DFT results

Compound; Space group; System; Method; Remark; Calculated bandgap [eV]
Pt3Cd2; P-3m1; -; HSE06; -; 0.0
YLuGe2O7; C2; -; LDA; doubtful: the cells may differ in a second way, such as a distortion that only some of them made, so their differences needn't come from the stated change; 3.8
ordered Cd0.2Hg0.6Zn0.2Se; Imm2; P = 8 GPa; LDA; -; 0.0
Zr3Ti3Ge2As; P-62m; (0001) biaxial strain, ε = +2%; BLYP; -; 0.0
ordered ZnS0.2Te0.8; Imm2; -; revPBE0; -; 2.6
CaYSn2; P4/mmm; -; HSE06; -; 0.0
BeMg4S4Te; R3m; -; r2SCAN+D4; -; 1.7
ordered Cd0.25Hg0.5Zn0.25Te; P-4m2; (110) biaxial strain, ε = -1%; B1WC; -; 0.7